crystal	theory	band gap of the r2SCAN starting point for G0W0 [eV]
rhombohedral BiFeO₃	DFT (r2SCAN)	1.92